Computed values

At the DFT-PBEsol level, Fe4ZrSi2 [#136] shows a ΔEf of -0.59 eV/atom.

At the r²SCAN+SOC level, In2Pt5 [#66] (remark: doubtful: it includes the strain energy of another functional's geometry) shows a ΔEf of -0.38 eV/atom.

At the MACE-MPA-0 (machine-learned potential) level, Cu2Pd5NiPt4 [#139] shows a ΔEf of -0.07 eV/atom.

At the hybrid DFT (HSE06) level, Al6RhCo2Ru3 [#65] shows a ΔEf of -0.81 eV/atom.